We ran ωB97M-V/C-PCM//B3LYP-D4 on the aqueous cleavage of the Si-O bond of Si-OH at a bridgehead of the cage Si(OSiH2O)3SiH (a cluster model of SiO2) by acid hydrolysis with H3O⁺ (3 further explicit waters, etchant at 1 mol/L, associative path) (remark: this method missed its lab check; in ωB97M-V/SMD it lies below a neighboring minimum, so is no barrier from that side; probably too high, as the hydronium must stay beside the bond) and found that its Gibbs energy of the first transition state relative to the separated reactants (Si-O forms and H transfer, 25 °C) is 84.3 kJ/mol and its Gibbs energy of the second transition state relative to the separated reactants (Si-O breaks and H transfer, 25 °C) is 86.1 kJ/mol. When Si randomly substituted for Al in CuAl₂ [I4/mcm, no. 140] (11.9 per 100 lattice sites, or 18% of the Al sites) is calculated with PBEsol, the shortest distance from Si to the nearest Si is 2.47 Å, the shortest distance from Si to the nearest Cu is 2.44 Å, the shortest distance from Si to the nearest Al is 2.53 Å, the shortest distance from Cu to the nearest Cu is 2.34 Å, the shortest distance from Cu to the nearest Al is 2.48 Å and the shortest distance from Al to the nearest Al is 2.64 Å. When a single F-for-O substitution in an amorphous oxide with cation composition In:Ga:Zn = 1:4:1 (at an O site originally bonded to Ga at 1.82 Å, Ga at 2.03 Å, Ga at 2.18 Å, In at 2.34 Å) is calculated with DD-PBE0 (remark: a learned potential made the glass; not checked against measurements; one site in one model), the reaction energy of filling the O vacancy (negative if favourable) (from ½F2, charge 0 when empty and +1 when filled, Fermi level at the conduction band minimum) is -3.73 eV and the reaction energy of filling the O vacancy (negative if favourable) (from ½F2, charge +2 when empty and +1 when filled, Fermi level at the conduction band minimum) is -5.29 eV. We ran r2SCAN on Si-substituted Zn₂SnO₄ (P₄₁₂₂) (6.25% Sn-site substitution, [Si] = 7.7×10²⁰ cm⁻³) (periodic array of neutral dopants, at the undoped r2SCAN lattice, site symmetry 2) (remark: not checked against measurements) and found that its mean nearest-neighbor distance of Si is 1.842 Å, its shortest nearest-neighbor distance of Si is 1.784 Å, its longest nearest-neighbor distance of Si is 1.896 Å, its displacement of Si from the lattice site is 0.03 Å and its mean nearest-neighbor distance of the replaced atom in the undoped host is 2.076 Å. When the band of the bend of SeH bonded to Hf (mixed with the torsion of OH bonded to Si; one mode per cell) at the reacting site after the step O-HfCl3* + H2Se → O-HfCl2(SeH)* + HCl (earlier: HfCl4 binds at O-H and loses Cl as HCl) on α-cristobalite SiO2(101) with 4.9 single silanols per nm² (1.6 nm² cell) is calculated with r²SCAN+rVV10 (remark: the product may have lower forms; less sure, as it couples to atoms that were held), the share of the named motion in the band is 66 %. We ran r²SCAN+rVV10 on lone scandium atom on a free-standing one-layer 1T-HfSe₂ membrane with one missing Se atom in the top face (where it lands from below) (remark: this method missed its lab check) and found that its height above the sheet's mid-plane is -2.38 Å. When the point defect Au_In in bixbyite In₂O₃ [Ia-3, no. 206] (on the In site with 6 O neighbours at a mean 2.19 Å, net spin 1 μB at charge +1 and 0 μB at charge 0, in a metastable form at charge +1) is calculated with DD-r²SCAN (remark: one charge is never the lowest (negative U); the host also self-traps holes; such values missed their lab check), the vertical emission energy if radiative (hole capture at charge 0) is 0.59 eV and the vertical photoionization energy (hole release from charge +1) is 2.60 eV. We ran rev-vdW-DF2 on interstitial F in the subsurface of Si/Ti-terminated Ti₅Si₃(0001) (the most weakly bound atom of an adsorbed layer of 4.2 F atoms/nm² (2 per cell), with the others left on the surface, most stable site up to 2.15 Å deep) (remark: run without spin, though it may be magnetic) and found that its height of F above the clean surface's top atoms is -1.43 Å, its distance from F to the nearest Ti is 2.25 Å, its distance from F to the nearest F is 2.45 Å, its distance from F to the nearest other F of the layer is 2.45 Å and its Bader charge of F is -0.86 e. We ran r2SCAN on an O atom (bonded to 2 In and 2 Zn; to 2 In and 1 Zn without the defect; 3.86 Å from the defect) at interstitial H (charge +1; as a hydroxyl; nearest metals In at 2.6 Å, In at 2.7 Å, Ga at 2.7 Å, In at 2.8 Å and In at 3.0 Å) in amorphous In-Ga-Zn oxide (In:Ga:Zn = 2:1:2) (remark: not checked against measurements; a learned potential made the glass; without the cell's charged background, about 0.2 eV higher per unit of positive charge; with the core hole its sign may differ) and found that its initial-state O 1s binding-energy shift (relative to its element's mean in the defect-free film) is -0.08 eV and its initial-state O 1s binding-energy shift (relative to the same atom without the defect) is 0.40 eV. When a restructured amorphous Ta₂O₅ surface bearing OH groups following uptake of 6.3 HCl per nm² (1.27 nm² cell) is calculated with r²SCAN+rVV10 (remark: a rebuilt layer, which a real surface needn't reach; one patch of a glass that a learned potential made; the starting surface has a lower form), the mean Bader charge before the modification (lifted surface O bonded to 1 H of the added atoms) is -1.25 e and the mean Bader charge after the modification (lifted surface O bonded to 1 H of the added atoms) is -1.18 e. We ran r²SCAN+rVV10//rev-vdW-DF2 on HI adsorbed on Si-terminated tetragonal MoSi2(112) precovered with 5.6 I per nm² (1.24 nm² cell) (remark: the same calculation in rev-vdW-DF2 missed its lab check on clean surfaces; the surface itself rearranges; the search may have missed a lower arrangement of the layer) and found that its adsorption energy (negative if bound) is -0.26 eV. We ran binary-encounter-Bethe (BEB) theory on G0W0 levels//ωB97X-D3(BJ) on gaseous CClBr2 (name: dibromochloromethyl radical) (remark: not checked against measurements) and found that its total electron-impact ionization cross section at 70 eV is 13.6 Å², its total electron-impact ionization cross section at 100 eV is 12.9 Å², its total electron-impact ionization cross section at 200 eV is 9.76 Å², its total electron-impact ionization cross section at 500 eV is 5.51 Å² and its total electron-impact ionization cross section at 1000 eV is 3.29 Å². We ran transition-state theory on r²SCAN+rVV10 with PBEsol's prefactor on an adsorbed Ni monomer on Rh(111) stretched biaxially by 3% (remark: not checked against measurements; the slab's magnetism may be an artefact) and found that its rate per path of hopping in the easiest direction (25 °C) is 1.7e+08 s⁻¹, its rate per path of hopping in the easiest direction (100 °C) is 1.2e+09 s⁻¹, its rate per path of hopping in the easiest direction (250 °C) is 1.2e+10 s⁻¹ and its rate per path of hopping in the easiest direction (400 °C) is 4.2e+10 s⁻¹. We ran HSE06 on r²SCAN geometries on an O atom (bonded to 2 Ga and 1 Zn; 3.39 Å from the defect) at an O vacancy holding two H (charge 0; as two H on metals; the missing O was bonded to 3 Ga; nearest metals Ga at 1.9 Å, Ga at 2.1 Å, Ga at 2.6 Å, Ga at 3.0 Å and Ga at 3.4 Å) in gallium zinc oxide (amorphous, 5 Ga per 1 Zn) (remark: such values missed their lab check; a learned potential made the glass) and found that its quadrupole coupling C_Q of ¹⁷O is 4.78 MHz. When the band of the Ge-H stretch of GeH bonded to Ge and two Si (one mode per cell) at the reacting site before the step CH3* + H* → CH4(g) (at two bonded surface atoms (Ge-CH3 and Ge-H)) on otherwise hydrogen-terminated Si(110) surface (1.3 nm² cell) is calculated with r²SCAN+rVV10, the mean length of the stretching bonds is 1.542 Å and the Cartesian force constant between the bond's two atoms (along the bond) is 14.7 eV/Å². When the reaction Cu(C2H5)* → Cu* + C2H5* on Al/Cu-terminated η2-CuAl(001) (axes b < c < a) is calculated with r²SCAN+rVV10//rev-vdW-DF2 (remark: the same calculation in rev-vdW-DF2 missed its lab check), the activation barrier from the adsorbed reactant is 0.78 eV. When gadolinium-doped HfO₂ in the polar Pca2_1 phase, Gd on 12.5% of cation sites with compensating V_O on 3.12% of O sites ((001) film at +2% biaxial strain, one quasi-random Hf28Gd4O62 cell, lowest unconstrained path found for polarization reversal in 32 formula units) is calculated with r²SCAN+rVV10 (remark: not checked against measurements), the switching barrier is 36.7 meV per formula unit. When the (Va_In + Si_In) complex in InP (in its lowest form at each charge) is calculated with HSE06, the transition level above the valence band top at a hydrostatic volume change of -1.5% (-1/-2) is 0.688 eV, the transition level above the valence band top at a hydrostatic volume change of +1.5% (-1/-2) is 0.749 eV, the transition level above the valence band top at -2% biaxial strain in the (001) plane in the most favourable orientation (-1/-2) is 0.636 eV, the transition level above the valence band top at +2% biaxial strain in the (001) plane in the most favourable orientation (-1/-2) is 0.630 eV, the transition level above the valence band top at -1% strain under uniaxial stress along [110] in the most favourable orientation (-1/-2) is 0.677 eV and the transition level above the valence band top at +1% strain under uniaxial stress along [110] in the most favourable orientation (-1/-2) is 0.704 eV. When the point defect Oᵢ in HfZrO₄ [Pc, no. 7] (net spin 1 μB at charge +1 and 0 μB at charge 0) is calculated with HSE06 (remark: one charge is never the lowest (negative U); the host also self-traps holes; such energies were too low in their lab check), the vertical photoionization energy (hole release from charge +1) is 2.15 eV. When Sb randomly substituted for W in W [Im-3m, no. 229] (12.0 per 100 lattice sites) is calculated with LDA on PBEsol geometries, the density of states at the Fermi level is 0.47 states/(eV atom). When the (Ge_Si + C_Si) complex in beta-Si₃N₄ (net spin 1 μB at charge +1 and 0 μB at charge 0, in a metastable form at charge 0) is calculated with r2SCAN (remark: one vibration describes it poorly; from an extrapolated curve; such barriers missed their lab check, and real ones can be far lower), the classical capture barrier from the configuration-coordinate curves (hole capture at charge 0) is 0.46 eV and the Marcus capture barrier (hole capture at charge 0) is 0.25 eV. When cyclo[C(CH2)CCCHCH(O)] adsorbed on Ir(100) is calculated with RPBE//rev-vdW-DF2 (remark: the same calculation in rev-vdW-DF2 missed its lab check), the formation energy (against CH4(g), H2O(g) and H2(g)) is 8.94 eV. When Si on La's site next to interstitial O in hexagonal La2O3 [P-3m1] (charge +2, spin 1/2, about Cs symmetry, nucleus: La with 8 O at 2.31 to 3.20 Å, 2.59 Å from the atom with the most spin, mean of 2 alike) is calculated with PBEsol on HSE06 geometries, the net spin on the atom (in its Voronoi cell) is 0.000 electrons. We ran r2SCAN on the (111) surface of IrAl [Pm-3m] (15.5 Å slab, with a stepped cut in a cell of 4.23 × 7.33 Å, for the Al atom 0.59 Å below the outermost atom) (remark: r2SCAN probably overstates the clean faces' magnetism) and found that its Bader charge is 1.85 e, its shortest Al-Ir distance is 2.525 Å and its atomic magnetic moment is 0.00 μB. When gaseous Cr(CO)4(NMe3) (name: tetracarbonyl(trimethylamine)chromium) is calculated with binary-encounter-Bethe (BEB) theory on G0W0 levels//ωB97X-D3(BJ) (remark: not checked against measurements), the total electron-impact ionization cross section at 8 eV is 0.312 Å², the total electron-impact ionization cross section at 10 eV is 1.09 Å², the total electron-impact ionization cross section at 12 eV is 1.86 Å², the total electron-impact ionization cross section at 15 eV is 3.41 Å², the total electron-impact ionization cross section at 20 eV is 8.79 Å² and the total electron-impact ionization cross section at 30 eV is 17.5 Å². We ran transition-state theory on HSE06-D3(BJ)//r²SCAN+rVV10 on the reaction AsH3(g) → AsH2* + H* (dissociative adsorption; AsH2 goes to the Ga atom and H to the As atom) at two bonded surface atoms (bare Ga and bare As) on clean cation-polar (A) GaAs(111)-2×2 surface (1.66 nm² cell) (remark: r2SCAN+rVV10 missed its lab check on barriers) and found that its log10 of the rate of crossing the barrier in s⁻¹ (from the gas at 1 Torr, per free site, 400 °C) is -1.7, its log10 of the rate of crossing the barrier in s⁻¹ (from the gas at 1 Torr, per free site, 550 °C) is -0.8, its log10 of the rate of crossing the barrier in s⁻¹ (from the gas at 1 Torr, per free site, 700 °C) is -0.2, its log10 of the rate constant of crossing the barrier in s⁻¹ (from the adsorbed state, 400 °C) is 4.5, its log10 of the rate constant of crossing the barrier in s⁻¹ (from the adsorbed state, 550 °C) is 5.9 and its log10 of the rate constant of crossing the barrier in s⁻¹ (from the adsorbed state, 700 °C) is 6.8. When a regular Si-Si bond near the interface of SiO2 on Si0.75Ge0.25(001) strained to Si (1.6 Å into the Si0.75Ge0.25 from interface 1, total charge 0, reaction: Si-Si + H2S → Si-SH + H-Si) is calculated with RPBE (remark: one path at one site in one model; an end point may not be fully relaxed; more than one step, with one saddle converged; the products have a lower arrangement; not checked against measurements), the reverse barrier is 0.93 eV. We ran PBEsol ΔSCF on r²SCAN+rVV10 geometries on a Cl atom (bonded to Al and 2 Ru of the surface; one of 2 alike) of reacted NbCl5 (split into Cl3Nb (on Al and Ru) and 2 × Cl (on Al and Ru)) on clean (110)-oriented RuAl surface (coverage 1.00 per nm²) (remark: not checked against measurements; other products may be lower) and found that its core-level Cl 2p3/2 binding-energy shift (relative to Cl bonded to Nb in gaseous NbCl5, a mean over 5 such atoms, after adding the adsorbate-free surface's work function) is -2.11 eV. When the band of the bend of OH bonded to Si (mixed with the Si-O stretch of OH bonded to Si; motion of the slab's own bonds; 7 modes per cell) at the reacting site after the step O-H* + HfCl4 → O-HfCl3* + HCl on fully OH-covered Si-face 4H-SiC(0001) surface (one OH on each surface Si) (1.0 nm² cell) is calculated with rev-vdW-DF2 (remark: not checked against measurements; an idealized termination; the product may have lower forms), the infrared intensity (per cell, field normal to the surface) is 180 km/mol. We ran r2SCAN on the recoil ejection of HfCl4 from the surface of reconstructed bare monoclinic HfO₂(001) with O then replaced by 2 Cl at 5.7 per nm² (kick along the outward normal to the group HfCl4 as a whole with ligands that it shared with its neighbours, which has 1 Hf-O and 2 Cl-Hf bonds to the surface and whose Hf lies 1.98 Å below the highest atom, 1.06 nm² cell at 0 K) (remark: not checked against measurements) and found that its frozen-atom removal energy (to take neutral HfCl4 far away with every atom frozen) is 4.13 eV. We ran r2SCAN on an ordered substitutional alloy with P occupying 1/16 of the Cu sites in Cu [Fm-3m, no. 225] (neutral Cu15P cell of symmetry Im-3m) (remark: good to about 1 Å³) and found that its volume change per P atom (from the pure host) is 1.0 Å³. When a Zn atom (bonded to 4 O; 3.92 Å from the defect) at an O vacancy holding one H (charge -1; as H on metal; the missing O was bonded to 3 In and 1 Zn; nearest metals In at 1.7 Å, Zn at 1.7 Å, In at 2.1 Å, In at 2.5 Å and Ga at 3.6 Å) in amorphous InGaZnO₄ (a-InGaZnO₄) is calculated with r2SCAN (remark: not checked against measurements; a learned potential made the glass; it may ionize in a larger cell; metals trap two of the electrons, and in HSE06 such forms are almost never as stable as charge +1; without the cell's charged background, about 0.2 eV higher per unit of positive charge; with the core hole its sign may differ), the initial-state Zn 1s binding-energy shift (relative to its element's mean in the defect-free film) is -0.01 eV and the initial-state Zn 1s binding-energy shift (relative to the same atom without the defect) is -0.02 eV.